* Nowotny–Juza LiMgAs: HSE06 computed smallest direct gap 2.525 eV
* Ba₂Ag₂SeTeH₂ in No. 99: LDA computed smallest direct gap 1.264 eV